First-principles data

- CaCu4P2 in R-3m, +1% biaxial strain in the (0001) plane: DFT-HSE06 volume 15.3 Å³/atom
- O<sub>4</sub>TiZr in No. 5, ε<sub>biax</sub> = -1.5% in the (001) plane: DFT-r2SCAN lattice constant a 5.455 Å, lattice constant b 5.468 Å, lattice constant c 5.812 Å, density 4.392 g/cm³, mean distance to the nearest neighbour 1.941 Å, shortest distance from O to its first shell of neighbours 1.889 Å; vs observed: unstrained O4TiZr (orthorhombic, Pbcn): density = 5.06 g/cm³
- GeSi in No. 187: DFT (LDA) formation energy 0.03 eV/atom
- Ba<sub>2</sub>LaO<sub>6</sub>Zr in No. 12, at 4 GPa: DFT-PBEsol volume 15.9 Å³/atom
- LuO<sub>6</sub>PSr<sub>2</sub> in No. 225, relaxed from R-3: DFT (LDA) energy relative to the Fm-3m structure 0.00 meV/atom
- N<sub>4</sub>VW<sub>3</sub> in No. 6: DFT-PBEsol volume 11.3 Å³/atom
- GaMn<sub>3</sub>N in No. 123: DFT-r2SCAN (remark: not the ground state) density of states within about 0.4 eV of the Fermi level 0.509 states/eV per atom, highest zone-centre vibration of the computed cell 570.1 cm⁻¹, largest spin moment on one atom 3.298 μB; vs observed: GaMn3N (cubic, Pm-3m): ordered moment = 2.34 μB (for Mn, 4.2 K)
- Ge<sub>3</sub>MoSiTi in No. 5: DFT-HSE06 (remark: doubtful: it includes the strain energy of another functional's geometry) formation energy -0.31 eV/atom
- BaCaSn in No. 62: CAM-B3LYP+SOC theoretical band gap 2.85 eV
- SeZr<sub>2</sub> in No. 194: MS-PBEl density of states within about 0.2 eV of the Fermi level 0.534 states/eV per atom
- S<sub>8</sub>TaTi<sub>2</sub>W in No. 156: r²SCAN+rVV10 density of states within about 0.4 eV of the Fermi level 0.365 states/eV per atom
- Al<sub>4</sub>As<sub>4</sub>BiIn in No. 160: DFT-PBEsol formation energy -0.23 eV/atom